First-principles data

DFT-LDA predicts that polar orthorhombic HfO$_{2}$ (space group Pca2_1) with 3.12% of the cations replaced by Y and 3.12% by V (stress-free, one quasi-random Hf30YVO64 cell) (remark: not checked against measurements) has a Hill bulk modulus of 173 GPa and a Hill shear modulus of 105 GPa.
r2SCAN+rVV10 gives the band of the Zn-C stretch of CH2 bonded to C and Zn (mixed with the bend of OH bonded to Hf and Si; one mode per cell) at the reacting site after the step Hf-O-H* + ZnEt2 → Hf-O-ZnEt* + C2H6 (earlier: HfCl4 binds at O-H and loses Cl as HCl, then H2O replaces the grafted group's Cl with OH, releasing HCl (three times)) on α-cristobalite SiO$_{2}$(101) with a single-silanol density of 4.9 nm⁻² (1.6 nm² cell) (remark: such values missed their lab check in r2SCAN+rVV10; the product may have lower forms; less sure, as it couples to atoms that were held) a harmonic wavenumber of 534 cm-1.
RPBE on r2SCAN geometries gives P-for-W substitution in amorphous Ru$_{46}$W$_{28}$N$_{26}$ (mean over sites) (remark: not checked against measurements; a learned potential made the glass; only 2 sites gave a value; sites were chosen for an easy hop of the host's atom) a barrier to hop into a neighbouring W vacancy of 1.57 eV.
r2SCAN+rVV10 gives Pt(MeCp)Me3 adsorbed on bare Si(100), with buckled dimers (p(2×2)) (coverage 0.85 per nm², intact) (remark: partly dissociated, with a bond stretched by over 18%; at best metastable, as a reacted form is lower in r2SCAN+rVV10) a net Bader charge on the adsorbate of -1.30 e.
r2SCAN on HSE06 geometries predicts that the N-N pair (N$_{\mathrm{O}}$–N$_{\mathrm{O}}$) in rutile SnO$_{2}$ (charge -1, spin 1/2, about Cs symmetry, nucleus: Sn with 5 O at 2.05 to 2.08 Å and 1 N at 2.11 Å, 2.11 Å from the atom with the most spin, mean of 2 alike) (remark: the isotropic part lacks core polarization) has an isotropic ¹¹⁹Sn hyperfine coupling a of 354 MHz and an axial ¹¹⁹Sn hyperfine coupling b (A∥ = a + 2b) of 10.1 MHz.
HSE06 hybrid DFT predicts that an N dangling bond (backed by three Ga) with S in place of the N near the interface of SiO2 on the polar faces of GaN (1.1 Å into the GaN from interface 2, the N face, (000-1), of GaN against SiO2) (remark: one site in one model) has a net spin moment (charge state +1) of 1 μB, a length of the S atom's shortest bond, to Ga (charge state +1) of 2.220 Å, an intrinsic atomic orbital (IAO) charge of the S atom (charge state +1) of -0.14 e and a largest Hirshfeld spin of one atom, on O (charge state +1) of 0.76 μB.
r2SCAN ΔSCF on HSE06 geometries predicts that a Si atom (bonded to 1 H at 1.50 Å, 1 O at 1.73 Å and 3 Si at 2.35 to 2.53 Å; bonded to the added H; 0.6 Å into the Si from the interface) at a regular Si-Si bond with added H (charge -1; 0.3 Å into the amorphous SiO2 from the interface) in a stack of SiO$_{2}$-covered Si(001) (remark: atoms' shifts narrowly missed their lab check; one small model of the interface; the passivant doesn't stay bonded at the defect; the frozen core made Si's shifts 12% too large in test molecules) has a core-level Si 2p binding-energy shift (relative to the mean line inside the Si without the defect) of -0.05 eV.
binary-encounter-Bethe (BEB) theory on G0W0 levels//ωB97X-D3(BJ) gives gaseous Hdmpd (name: 2,4-dimethyl-1,3-pentadiene) (remark: not checked against measurements) a total electron-impact ionization cross section at 10 eV of 0.270 Å², a total electron-impact ionization cross section at 12 eV of 0.931 Å², a total electron-impact ionization cross section at 15 eV of 2.69 Å², a total electron-impact ionization cross section at 20 eV of 7.03 Å², a total electron-impact ionization cross section at 30 eV of 13.3 Å² and a total electron-impact ionization cross section at 50 eV of 18.3 Å².
HSE06 hybrid DFT gives the N-Cu pair (N$_{\mathrm{O}}$–Cu$_{\mathrm{i}}$) in alpha-Al$_{2}$O$_{3}$ (R$\bar{3}$c) (charge +3, spin 3/2, about C1 symmetry, nucleus: N with 1 Cu at 1.93 Å and 4 Al at 1.96 to 2.27 Å, part of the defect and with the most spin) (remark: the sign means little, as η is near 1) a quadrupole coupling eQVzz/h of ¹⁴N of -4.43 MHz and a field-gradient asymmetry η of 0.99.
r2SCAN meta-GGA predicts that an In atom (bonded to 5 O and 1 H; to 5 O without the defect; 1.93 Å from the defect) at interstitial H (charge -1; as H on metal; nearest metals In at 1.8 Å, In at 1.9 Å, Ga at 2.9 Å, Ga at 3.0 Å and Ga at 3.1 Å) in amorphous indium gallium zinc oxide with an atomic ratio of In:Ga:Zn = 3:2:1 (remark: not checked against measurements; a learned potential made the glass; usually not the lowest form at this charge; includes a lasting rearrangement of the glass; without the cell's charged background, about 0.2 eV higher per unit of positive charge; with the core hole its sign may differ) has an initial-state In 1s binding-energy shift (relative to its element's mean in the defect-free film) of 0.23 eV and an initial-state In 1s binding-energy shift (relative to the same atom without the defect) of -0.18 eV.
ωB97M-V/SMD//B3LYP-D4 gives Sn–O bond scission in Sn(OH)$_{3}$-OSn(OH)$_{3}$, a molecular model of SnO$_{2}$, via acidic hydrolysis with H$_{3}$O⁺ in water (3 further explicit waters, etchant at 1 mol/L, hydrolysis) (remark: this method missed its lab check; the metal has fewer neighbors than in many solids, so may react far more easily than its film; the metal may hold too few waters; ωB97M-V's barriers on metals are below measured ones; forms with a further bridge, which can be much lower, were left out) a Gibbs energy barrier at 25 °C (largest rise from the reactants or any minimum reached first) of 48.9 kJ/mol and a log10 of the Eyring rate per bond in s⁻¹ (25 °C, 1 mol/L of etchant) of 4.2.
r2SCAN+rVV10//rev-vdW-DF2 gives the surface reaction SiH$_{2}$Cl$_{2}$(ads) → SiHCl$_{2}$(ads) + H(ads) on Co/Si-terminated CoSi(100) with 13.7 Si adatoms per nm² (1.17 nm² cell) (remark: the same calculation in rev-vdW-DF2 missed its lab check on clean surfaces' barriers; the slab's lower magnetic state isn't used; it binds differently on the clean surface) an energy of the transition state less that on the clean surface, both relative to the gas of 1.63 eV.